Computed values

Calculations on a substitutional gallium impurity at the zirconium site adjacent to a substitutional nitrogen impurity at the oxygen site (Ga_Zr–N_O) in baddeleyite (zirconia) (charge -1, spin 1/2, on the O site with 3 Zr at a mean 2.09 Å, about C1 symmetry, nucleus: O with 3 Zr at 2.04 to 2.17 Å, 2.96 Å from the atom with the most spin) with DD-PBE0 on HSE06 geometries (remark: this charge is never the stable one) yield a ¹⁷O hyperfine coupling (A_xx + A_yy + A_zz)/3 of -5.03 MHz, an A_dip(¹⁷O) (A∥ = A_iso + 2A_dip) of -3.74 MHz, a ¹⁷O quadrupolar coupling constant C_Q of -0.61 MHz and a N↑ − N↓ in the atom's Voronoi cell of 0.023 electrons.
With DD-PBE0 on HSE06 geometries, we obtain for C on O's site next to Ca on Al's site in alpha-Al2O3 (space group R-3c) (charge -1, spin 1, about C1 symmetry, nucleus: O with 4 Al at 1.85 to 1.97 Å, 2.66 Å from the atom with the most spin) a ¹⁷O hyperfine coupling (A_xx + A_yy + A_zz)/3 of -16.5 MHz, an A_dip(¹⁷O) (A∥ = A_iso + 2A_dip) of -3.55 MHz, a ¹⁷O quadrupolar coupling constant C_Q of 2.16 MHz and a N↑ − N↓ in the atom's Voronoi cell of 0.045 electrons.
Calculations on a substitutional sulfur impurity at the oxygen site adjacent to a substitutional zirconium impurity at the silicon site (S_O–Zr_Si) in alpha-quartz silica (space group P3221, trigonal) (charge -1, spin 1/2, about C1 symmetry, nucleus: O with 2 Si at 1.60 to 1.63 Å, 3.64 Å from the atom with the most spin) with r2SCAN on HSE06 geometries (remark: in a test radical the isotropic part was over 25% off the all-electron value) yield a ¹⁷O hyperfine coupling (A_xx + A_yy + A_zz)/3 of -36.3 MHz and an A_dip(¹⁷O) (A∥ = A_iso + 2A_dip) of -1.64 MHz.
Calculations on a substitutional fluorine impurity at the oxygen site adjacent to a substitutional silicon impurity at the hafnium site (F_O–Si_Hf) in polar orthorhombic hafnium oxide (space group Pca21, orthorhombic) (charge 0, spin 1/2, on the O site with 3 Hf at a mean 2.10 Å, about C1 symmetry, nucleus: O with 1 Si at 1.72 Å and 3 Hf at 2.27 to 2.33 Å, 1.72 Å from the atom with the most spin) with DFT-HSE06 (remark: this charge is never the stable one; the electron may be partly the host's own) yield a ¹⁷O hyperfine coupling (A_xx + A_yy + A_zz)/3 of -58.0 MHz, an A_dip(¹⁷O) (A∥ = A_iso + 2A_dip) of -8.08 MHz, a ¹⁷O quadrupolar coupling constant C_Q of -2.97 MHz, an EFG asymmetry parameter η of 0.71, a N↑ − N↓ in the atom's Voronoi cell of 0.053 electrons and a PAW-sphere s spin population of the atom of 0.006 electrons.
With DD-PBE0 on HSE06 geometries, we obtain for a substitutional yttrium impurity at the germanium site (Y_Ge) in α-quartz germanium dioxide (space group P3121, trigonal) (charge +2, spin 3/2, about C1 symmetry, nucleus: O with 1 Ge at 1.71 Å and 1 Y at 1.98 Å, 2.96 Å from the atom with the most spin) (remark: a lower, rearranged state exists; a state with opposed spins is lower; the ground state is unsure) a ¹⁷O hyperfine coupling (A_xx + A_yy + A_zz)/3 of -2.21 MHz, an A_dip(¹⁷O) (A∥ = A_iso + 2A_dip) of -1.75 MHz, a ¹⁷O quadrupolar coupling constant C_Q of -5.06 MHz and a N↑ − N↓ in the atom's Voronoi cell of 0.031 electrons.
With DFT-HSE06, we obtain for B on Mg's site next to Sc on Mg's site in MgO (space group Fm-3m) (charge -1, spin 1/2, about Cs symmetry, nucleus: O with 1 B at 1.37 Å and 5 Mg at 2.05 to 2.41 Å, 1.37 Å from the atom with the most spin) a ¹⁷O hyperfine coupling (A_xx + A_yy + A_zz)/3 of -8.22 MHz, an A_dip(¹⁷O) (A∥ = A_iso + 2A_dip) of -13.1 MHz, a ¹⁷O quadrupolar coupling constant C_Q of 2.87 MHz, an EFG asymmetry parameter η of 0.32, a N↑ − N↓ in the atom's Voronoi cell of 0.068 electrons and a PAW-sphere s spin population of the atom of 0.001 electrons.
With DD-PBE0 on HSE06 geometries, we obtain for a substitutional palladium impurity at the titanium site (Pd_Ti) in rutile titanium dioxide (charge +2, spin 1, about Cs symmetry, nucleus: O with 1 Pd at 1.94 Å and 2 Ti at 2.14 to 2.18 Å, with the most spin, mean of 2 alike) (remark: a lower, rearranged state exists) a ¹⁷O hyperfine coupling (A_xx + A_yy + A_zz)/3 of -19.5 MHz, an A_dip(¹⁷O) (A∥ = A_iso + 2A_dip) of -54.1 MHz, a ¹⁷O quadrupolar coupling constant C_Q of -8.34 MHz and a N↑ − N↓ in the atom's Voronoi cell of 0.718 electrons.
With r2SCAN on HSE06 geometries, we obtain for Sc on Hf's site next to W on Hf's site in HfZrO4 (space group Pc) (polar orthorhombic phase, Hf and Zr in alternate (001) planes, charge 0, spin 1/2, about C1 symmetry, nucleus: O with 1 W at 2.06 Å, 2 Zr at 2.17 to 2.30 Å and 1 Hf at 2.28 Å, 2.06 Å from the atom with the most spin) (remark: in a test radical the isotropic part was over 25% off the all-electron value) a ¹⁷O hyperfine coupling (A_xx + A_yy + A_zz)/3 of -3.69 MHz and an A_dip(¹⁷O) (A∥ = A_iso + 2A_dip) of -4.72 MHz.
With PBEsol on HSE06 geometries, we obtain for Ti on Hf's site next to interstitial H in HfSiO4 (space group I41/amd) (charge 0, spin 1/2, about C1 symmetry, nucleus: O with 1 Si at 1.61 Å, 1 Ti at 2.09 Å and 1 Hf at 2.21 Å, 2.09 Å from the atom with the most spin) a ¹⁷O hyperfine coupling (A_xx + A_yy + A_zz)/3 of 6.62 MHz, an A_dip(¹⁷O) (A∥ = A_iso + 2A_dip) of -2.37 MHz, a ¹⁷O quadrupolar coupling constant C_Q of 2.83 MHz and a N↑ − N↓ in the atom's Voronoi cell of 0.024 electrons.